1. diopside (CaMgSi2O6) [C2/c]: r²SCAN density 3.27 g/cm³, energy above competing phases -16 meV/atom, cohesive energy 6.21 eV/atom; vs experiment: density = 3.29 g/cm³ (diopside, typical natural mineral)
2. YCu₂Al₅ [Immm, no. 71]: r²SCAN shear modulus 66 GPa, Young's modulus 163 GPa